Calculated properties

rutile germania, Cu_i diffusion, path: the lowest for long-range travel along one line, charge +1 by r2SCAN (remark: a rival form or path lies close; not checked against measurements) => migration volume (positive if pressure raises the barrier) 0.7 Å³, slope of the migration barrier with tensile biaxial strain in the (001) plane -37 meV/%, slope of the migration barrier with tensile strain under uniaxial stress along [100] (minimum over orientations) -52 meV/%, slope of the migration barrier with tensile strain under uniaxial stress along [100] (maximum over orientations) 33 meV/%
zinc-blende gallium(III) phosphide (No. 216), Sn_i diffusion, path: the lowest for long-range travel, charge +2 by PBEsol (remark: a rival form or path lies close; not checked against measurements) => migration volume (positive if pressure raises the barrier) -1.6 Å³, slope of the migration barrier with tensile biaxial strain in the (001) plane (minimum over orientations) -13 meV/%, slope of the migration barrier with tensile biaxial strain in the (001) plane (maximum over orientations) 54 meV/%, slope of the migration barrier with tensile strain under uniaxial stress along [110] (minimum over orientations) -22 meV/%, slope of the migration barrier with tensile strain under uniaxial stress along [110] (maximum over orientations) 44 meV/%